formula & case & functional & remark & result \\
\hline
SiOCH model surface of methylated a-SiO2 (2.8 Si-CH3/nm², 1.4 OH/nm²) & reaction CoCp(CO)2 → Co(C5H5)(CO)* + CO (CoCp(CO)2 = dicarbonyl(cyclopentadienyl)cobalt), 1.45 nm² cell & r2SCAN+rVV10 & this method missed its lab check on barriers; one patch of a glass that a learned potential made; the slab may have a lower form & transition-state energy relative to the adsorbed state 1.96 eV; transition-state energy referenced to the reactants at infinite separation 1.21 eV \\
Cl-terminated Si(001)-(2×1) under −3.0% in-plane strain & reaction C (second layer) + Si (top layer) → C (top layer) + Si (second layer) (direct exchange between the top two layers; the two bonded atoms swap places directly, with no adatom or vacancy to help), 2.22 nm² cell & RPBE//r2SCAN+rVV10 & not checked against measurements & forward reaction barrier, E_a,fwd 3.57 eV; barrier for the back reaction out of an intermediate 2.21 eV \\
clean Si(001)-(2×1) with rebonded SB steps & reaction Si2H6(g) → Si2H5* + H* (dissociative adsorption) at two neighbouring rebonded atoms at a step's foot (bare Si and bare Si), 4.73 nm² cell & HSE06-D3(BJ)//r2SCAN+rVV10 & r2SCAN+rVV10 missed its lab check on barriers; other bonds change too; the steps were kept buckled, though a level form with spins is lower in some methods & forward reaction barrier from the adsorbed state 0.23 eV; max(E_j − E_i) over all states i and later states j of the reaction path 0.23 eV \\
amorphous Si3N4 with 4.3 NH2 and 4.3 NH per nm² & reaction N-H* + Si(nBu)(OH)3 → N-Si(nBu)(OH)2* + H2O (Si(nBu)(OH)3 = butyltrihydroxysilane), 1.16 nm² cell & r2SCAN+rVV10 & this method missed its lab check on barriers; its edge-sharing tetrahedra may be unusually reactive; one patch of a glass that a learned potential made; the slab has a lower form & transition-state energy relative to the adsorbed state 1.55 eV; transition-state energy referenced to the reactants at infinite separation 0.11 eV \\